Compound; Symmetry; Functional; Remark; Energy of mixing from HgAl2Te4 and HgIn2Te4 in the I-4 structure [meV/atom]
Hg2Al3InTe8; C2, No. 5; PBE+D3(BJ); doubtful: it includes the strain energy of another functional's geometry; 4.244
Hg2AlIn3Te8; C2, No. 5; PBE+D3(BJ); doubtful: it includes the strain energy of another functional's geometry; 3.453